First-principles data

vdW-DF-cx predicts that K2Na4O15Sr12 [P-3m1, No. 164] has a density of 4.26 g/cm³ and an energy above competing phases of 24 meV/atom.
r²SCAN+rVV10 gives Sr3GeSi2O9 [C2/c] a density of 3.94 g/cm³, an energy above competing phases of 9 meV/atom and a cohesive energy of 6.07 eV/atom.
r²SCAN+U predicts that CdF8Ni3 [R-3, No. 148] has a density of 5.54 g/cm³ and an energy above competing phases of 34 meV/atom.
r²SCAN+D4 predicts that chalcostibite CuS2Sb has a density of 5.03 g/cm³ and an energy above competing phases of 3 meV/atom. Measurements on CuS2Sb (Pnma) find a density of 4.95 g/cm³ (chalcostibite, natural mineral).
r2SCAN gives GePtTh [F-43m, No. 216] a density of 11.43 g/cm³, an energy above competing phases of 122 meV/atom and a cohesive energy of 6.25 eV/atom.
r²SCAN+rVV10 predicts that Li3Pt5 [P-6m2] has a density of 14.80 g/cm³, a cohesive energy of 4.87 eV/atom and a states at Fermi level of 0.361 per eV per atom.
r2SCAN gives Hf2ReRh [Fm-3m, No. 225] a density of 15.57 g/cm³, an energy above competing phases of 25 meV/atom, a cohesive energy of 7.15 eV/atom and a states at Fermi level of 0.20 per eV per atom.
r2SCAN gives CuMgSm [P-62m, No. 189] a density of 5.97 g/cm³, an energy above competing phases of 8 meV/atom and a states at Fermi level of 0.84 per eV per atom.
r²SCAN+rVV10 predicts that Se5Sn [C2/m, No. 12] has a density of 5.61 g/cm³, an energy above competing phases of 102 meV/atom and a cohesive energy of 2.95 eV/atom.
r²SCAN+rVV10 gives Cs3Hf12N16 [R-3m] a density of 10.05 g/cm³, an energy above competing phases of 16 meV/atom, a cohesive energy of 6.88 eV/atom and a states at Fermi level of 0.16 per eV per atom.
r2SCAN predicts that zinc-blende CdTe [F-43m] has a density of 5.65 g/cm³ and a cohesive energy of 2.24 eV/atom. As measured, CdTe (F-43m) has a density of 5.849 g/cm³ and a cohesive energy of 99 kcal/mol (ZnS type, atomization enthalpy at 298 K, thermochemical cycle).
r2SCAN gives Li7Hf14N18 [C2/m] a density of 11.00 g/cm³, an energy above competing phases of 24 meV/atom, a cohesive energy of 6.45 eV/atom and a states at Fermi level of 0.14 per eV per atom.
r²SCAN+rVV10 predicts that Au2BeFHO4 [Cmcm, No. 63] has a density of 7.35 g/cm³, an energy above competing phases of 43 meV/atom and a cohesive energy of 4.07 eV/atom.
r2SCAN gives FLa6NNd2O10 [P2/m, No. 10] (nonmagnetic calculation) a density of 6.63 g/cm³.
r2SCAN gives Se8Tb6Th [Cmmm, No. 65] a density of 7.87 g/cm³, an energy above competing phases of 29 meV/atom and a states at Fermi level of 0.46 per eV per atom.
r2SCAN gives ordered Mg0.5Zn0.5F2 [Cmmm, No. 65] a density of 4.09 g/cm³, an energy above competing phases of 2 meV/atom and a cohesive energy of 4.33 eV/atom.